Calculated properties

crystal & system & functional & remark & (0/-) thermodynamic transition level below the conduction band edge [eV] & (0/-) thermodynamic transition level above the valence band edge [eV] \\
\hline
interstitial O in amorphous InGaZnO$_{4}$ (cooling rate of 3 × 10¹² K/s) & at a site where it rests at charge 0 as a peroxide ion, with O bonded to Ga at 2.04 Å, Zn at 2.13 Å, In at 2.27 Å, and O bonded to In at 2.16 Å, In at 2.20 Å & DD-PBE0 & a learned potential made the glass; not checked against measurements, and a related check on crystals missed; a single hole may be bound too weakly; one site in one model; includes a lasting rearrangement of the glass & 0.51 & 2.92 \\